First-principles data

The point defect Ag_Os in osmium boride Os2B3 (P63/mmc) (1 out of 16) was studied in BEEF-vdW (remark: doubtful), where its ΔE_sub equals 4.04 eV.